Computed values

The vacancy-Sn pair (V$_\text{Si}$–Sn$_\text{Si}$) in α-quartz SiO$_{2}$ was studied in HSE06 (remark: Sn_Si–v_Si(0) may not be converged; Sn_Si–v_Si can rearrange into a lower defect), where its net magnetic moment of the defect with charge 0 equals 0 μB.

Within r2SCAN+rVV10, the (2 0 $\bar{1}$) surface of GeVTe$_{6}$ (C2/m) (outermost layer Te, subsurface Te and Te) is found to have a surface energy per unit area of 0.19 J/m².

GaNiCa$_{2}$ (R3m) was studied in r2SCAN+rVV10, where its exfoliation energy equals 47.5 meV Å⁻², its exfoliation energy equals 175 meV/atom, its monolayer density of states at the Fermi level equals 1.01 per eV per atom, its monolayer work function equals 2.90 eV and its out-of-plane distance between a layer's outermost nuclei equals 3.58 angstrom.

An Y substitutional on Zn (Y$_\text{Zn}$) in wurtzite ZnO (P6$_{3}$mc) was studied in HSE06 (remark: further charges may be stable), where its (+1/0) donor level below the conduction band equals 0.03 eV.

A substitutionally disordered alloy of (Sc$_{0.9}$In$_{0.1}$)$_{2}$Ge$_{2}$O$_{7}$ (C2/m) was studied in r2SCAN, where its mean nearest-neighbour Sc–O distance equals 2.13 angstrom and its mean nearest-neighbour In–O distance equals 2.19 angstrom.

The (10$\bar{1}$1) surface of InCu$_{4}$Mn (P6$_{3}$mc) (outermost layer MnCu, subsurface Cu) was studied in r2SCAN, where its work function equals 4.29 eV.

Within r2SCAN with HSE06 band edges, the Ag vacancy (V$_\text{Ag}$) in AuAgBa$_{4}$O$_{6}$ (Cmcm) (remark: further charges may be stable) is found to have a no-phonon line energy for electron trapping by the defect in charge state 0 of 2.45 eV, a structural relaxation energy after a defect of charge 0 captures an electron of 0.67 eV, an average vibrational quantum for electron capture by a centre of charge 0 of 28 meV, a lower-bound Huang-Rhys factor for capture of an electron by the defect with charge 0 of 24.5, a configuration-coordinate crossing-point barrier for electron capture by the 0 charge state of 1.17 eV and a luminescence peak if a centre of charge 0 captures an electron radiatively of 1.77 eV.

The (1 1 1) surface of Heusler InPd$_{2}$Lu (outermost layer half a plane of In, subsurface Pd) was studied in r2SCAN, where its mean tensile surface stress (τ$_{11}$ + τ$_{22}$)/2 equals 0.7 N/m.

The (100) surface of Sc6CP2Se3 (C2/m) (ending in ScPSe over Sc) was studied in r2SCAN, where its surface energy per unit area equals 0.57 J/m².

Within PBE0, the H-F pair (H$_\text{i}$–F$_\text{O}$) in periclase (MgO) is found to have a binding energy of the complex (energy cost of separating the pair) for F$_\text{O}^{+1}$ + H$_\text{i}^{+1}$ → (F$_\text{O}$–H$_\text{i}$)$^{+2}$ of -0.38 eV and a binding energy of the complex (energy cost of separating the pair) for F$_\text{O}^{+1}$ + H$_\text{i}^{-1}$ → (F$_\text{O}$–H$_\text{i}$)$^{0}$ of 1.91 eV.

Within r2SCAN, the (011) surface of MgRh6Al5 (Immm) (ending in half a plane of Mg over Rh) is found to have a mean tensile surface stress (τ$_{11}$ + τ$_{22}$)/2 of 2.4 N/m.

The (10-10) surface of Zr2Ta3Ir (P63/mmc) (ending in Zr2Ta over 2 Ta) was studied in r2SCAN, where its outward displacement of the outermost Zr atoms relative to the slab centre equals -0.23 angstrom and its outward displacement of the outermost Ta atoms relative to the slab centre equals -0.10 angstrom.

The O-Si pair (O$_\text{i}$–Si$_\text{N}$) in beta-Si$_{3}$N$_{4}$ was studied in PBE0 (remark: Si_N–O_i(+1) can rearrange into a lower defect; the host may rearrange around Si_N–O_i(+1); Si_N–O_i can rearrange into a lower defect), where its (+1/-1) transition level above the valence band equals 2.67 eV.

The (01-11) surface of Fe2ScF9 (P-3m1) (ending in half a plane of F over Fe2ScF6, from the bulk band edges) was studied in r2SCAN+U, where its VBM depth below vacuum equals 10.70 eV.

Within HSE06, the (101) surface of KNaEuNbO5 (P4/nmm) (ending in half a plane of Na over 2 O, from the bulk band edges) is found to have a VBM depth below vacuum of 5.48 eV.

Within DD-RSH-CAM, the N vacancy (V$_\text{N}$) in C$_{5}$H$_{5}$AgClN$_{3}$O$_{3}$ (P2$_{1}$2$_{1}$2) (multiplicity 4, Wyckoff letter c, fractional position 0.07, 0.65, 0.17) is found to have a (+1/0) donor level above the valence band of 1.72 eV, a (+1/0) donor level below the conduction band of 3.82 eV, a (0/-1) acceptor level above the valence band of 3.84 eV and a (0/-1) acceptor level below the conduction band of 1.71 eV.